{"formula": "FeGe₂", "sg": "P4₂/mnm", "xc": "DFT-PBEsol", "min. optical phonon freq. at Γ (imag. as negative) [cm^-1]": 72.93}
{"formula": "SnZr₂", "sg": "I4/mcm", "xc": "PET-OMat-S (machine-learned potential)", "min. optical phonon freq. at Γ (imag. as negative) [cm^-1]": 57.93}
{"formula": "Bi₃Ag₄Ca₄Sb", "sg": "I4mm", "xc": "DFT-r2SCAN", "min. optical phonon freq. at Γ (imag. as negative) [cm^-1]": 20.62}
{"formula": "HfTiMo2O10", "sg": "P-1", "xc": "MACE-MPA-0 (machine-learned potential)", "min. optical phonon freq. at Γ (imag. as negative) [cm^-1]": 50.15}
{"formula": "Bi₂ZnTi₆", "sg": "P-62m", "xc": "SevenNet-0 (machine-learned potential)", "min. optical phonon freq. at Γ (imag. as negative) [cm^-1]": 76.20}
{"formula": "AgNiBa₆", "sg": "P-31c", "xc": "PET-OMat-S (machine-learned potential)", "min. optical phonon freq. at Γ (imag. as negative) [cm^-1]": 22.26}
{"formula": "Zr₂BAs", "sg": "Cmcm", "xc": "DFT-PBEsol", "min. optical phonon freq. at Γ (imag. as negative) [cm^-1]": 76.72}
{"formula": "Li6UO6", "sg": "R-3m", "case": "+3% biaxial strain in the (0001) plane", "xc": "DFT-r2SCAN", "min. optical phonon freq. at Γ (imag. as negative) [cm^-1]": 81.22, "direction-averaged optical dielectric constant": 3.024, "isotropically averaged refractive index n(λ → ∞)": 1.739, "Δn (ne − no)": -0.082}
{"formula": "TaVO4", "sg": "Pmn21", "xc": "MACE-MPA-0 (machine-learned potential)", "min. optical phonon freq. at Γ (imag. as negative) [cm^-1]": 56.89}
{"formula": "SrY2Cl8", "sg": "P4/mmm", "xc": "SevenNet-l3i5 (machine-learned potential)", "min. optical phonon freq. at Γ (imag. as negative) [cm^-1]": -67.71}
{"formula": "MoSr₃S₆", "sg": "C2/m", "xc": "PET-MAD-S 1.6 (machine-learned potential)", "min. optical phonon freq. at Γ (imag. as negative) [cm^-1]": -76.02}
{"formula": "NiAu₅Sb", "sg": "P4/mmm", "xc": "DFT-PBEsol", "min. optical phonon freq. at Γ (imag. as negative) [cm^-1]": 48.57}
{"formula": "Ni₂Pt₄VTa", "sg": "C222", "xc": "PET-OMat-S (machine-learned potential)", "min. optical phonon freq. at Γ (imag. as negative) [cm^-1]": 71.59}
{"formula": "Co₁₂Pt₃Fe", "sg": "P4/mmm", "xc": "EAM (force field)", "min. optical phonon freq. at Γ (imag. as negative) [cm^-1]": 59.87}
{"formula": "RbCoO2", "sg": "P63/mmc", "xc": "LDA+U", "min. optical phonon freq. at Γ (imag. as negative) [cm^-1]": 81.44}
{"formula": "Ti2MnRh2PdGa2", "sg": "P-4m2", "xc": "DFT-PBEsol", "min. optical phonon freq. at Γ (imag. as negative) [cm^-1]": 134.4}
{"formula": "Sn₃Mg₃Se₂Te₄", "sg": "C2/m", "xc": "PET-MAD-S 1.6 (machine-learned potential)", "min. optical phonon freq. at Γ (imag. as negative) [cm^-1]": 10.26}
{"formula": "Al₃B₃Sb₄As₂", "sg": "P3m1", "xc": "DFT-HSE06", "min. optical phonon freq. at Γ (imag. as negative) [cm^-1]": 36.95}
{"formula": "Cd9Li", "sg": "Pmmm", "xc": "DFT-PBEsol", "min. optical phonon freq. at Γ (imag. as negative) [cm^-1]": 26.61}
{"formula": "PdCoFeMn", "sg": "I-4m2", "xc": "DFT-PBEsol", "remark": "not the ground state", "min. optical phonon freq. at Γ (imag. as negative) [cm^-1]": 155.3}
{"formula": "ZnHf₅", "sg": "P4/mmm", "xc": "MACE-MPA-0 (machine-learned potential)", "min. optical phonon freq. at Γ (imag. as negative) [cm^-1]": 55.39}
{"formula": "ZnCdTe₂", "sg": "R3m", "xc": "optB88-vdW", "min. optical phonon freq. at Γ (imag. as negative) [cm^-1]": 28.22}
{"formula": "Sn4STe3", "sg": "R3m", "xc": "DFT-PBEsol", "min. optical phonon freq. at Γ (imag. as negative) [cm^-1]": 34.98}
{"formula": "RuTi4Al5", "sg": "P4/mmm", "xc": "PET-MAD-S 1.6 (machine-learned potential)", "min. optical phonon freq. at Γ (imag. as negative) [cm^-1]": 73.96}